DFT results

Formula; System; Method; Remark; C_Q (e²qQ/h) of ²H [MHz]; Electric-field-gradient (EFG) asymmetry η
reduced-density amorphous InGaZnO₄ (ρ = 5.53 g cm⁻³); "H atom (of a hydroxyl; nearest O at 0.972 and 2.15 Å; its O has Ga at 1.95 Å (which has 4 O), Zn at 2.19 Å (4 O), In at 2.39 Å (6 O)) at interstitial H (charge -1; as a hydroxyl; nearest metals In at 2.5 Å, Ga at 2.5 Å, Ga at 2.6 Å, Zn at 2.6 Å and In at 3.1 Å)"; r2SCAN; "such values missed their lab check, which had only other elements; a learned potential made the glass; metals trap two of the electrons, and in HSE06 such forms are almost never as stable as charge +1; includes a lasting rearrangement of the glass"; 0.277; 0.03